lead niobate (PbNb2O6) (C2/c), temperature: 300, mass of: Pb, mass: 118.7; Boltzmann equation in r2SCAN, with Pb's mass set to 118.7; orientation-averaged phonon thermal conductivity at 300 K from the Boltzmann transport equation using r²SCAN and a modified mass for one element: 3.28 W/(m·K); r2SCAN Boltzmann-transport lattice thermal conductivity κ_l along the best-conducting direction at 300 K after mass substitution on one element: 3.97 W/(m·K); lattice thermal conductivity along the least conductive direction at 300 K (BTE, r2SCAN, one element's atomic mass modified): 2.57 W/(m·K); κ_lat anisotropy ratio (max/min) at 300 K from the r2SCAN phonon BTE with mass substitution on a single element: 1.54; isotopically pure average lattice thermal conductivity at 300 K (r2SCAN, BTE, one element's mass changed): 3.28 W/(m·K); average phonon linewidth-to-frequency ratio at 300 K from the r2SCAN Boltzmann transport equation with the mass of one element modified: 2.69 %
GaC3NH12 (R3m); r2SCAN+rVV10; calculated density: 1.41 g/cm^3; signed distance to the hull of all other phases (positive above): 191 meV/atom; E_coh per atom: 3.58 eV/atom
MgPt3Ga3 (Ia-3d); r2SCAN; mean atomic volume: 16 Å³/atom
tsumoite (bismuth monotelluride), (0001) facet; r2SCAN+rVV10; specific surface energy: 0.2 J/m^2